Computed values

We ran GGA-PBEsol on the band of the Ru-C stretch of CH bonded to two C and Ru (one mode per cell) at the reacting site after the step RuCp2 → C10H9Ru* + H* (RuCp2 dissociates at a C-H bond of a ring) on O/Ir(111) at θ = 1/4 ML, fcc hollow sites, (2×2) (1.0 nm² cell) (remark: not checked against measurements; the product may have lower forms) and found that its out-of-plane IR intensity per cell is 14 km/mol.
We ran r²SCAN+rVV10 on the band of the Si-H stretch of SiH bonded to Ge and two Si (one mode per cell) at the reacting site before the step H* + H* → H2(g) (at two bonded surface atoms (Ge-H and Ge-H)) on H-covered Si(110) surface (1.3 nm² cell) (remark: not checked against measurements) and found that its out-of-plane IR intensity per cell is 11 km/mol.
We ran r²SCAN+rVV10 on the band of the bend of OH bonded to Si (mixed with the Si-O stretch of OH bonded to Si; motion of the slab's own bonds; one mode per cell) at the reacting site before the step O-H* + Ir(MeCp)(chd) → O-Ir(chd)* + MeCpH (chd = 1,3-cyclohexadiene) on alpha-cristobalite SiO$_2$ (101) surface carrying 4.9 × 10¹⁴ single silanols/cm² (1.6 nm² cell) (remark: not checked against measurements) and found that its out-of-plane IR intensity per cell is 0.7 km/mol.
When the band of the up-and-down vibration of H bonded to three Rh (2 modes per cell) at the reacting site after the step H2 → H* + H* (H2 dissociates at a bond to H) on clean Rh(111) (1.0 nm² cell) is calculated with r²SCAN+rVV10 (remark: not checked against measurements; the product may have lower forms), the out-of-plane IR intensity per cell is 0.5 km/mol.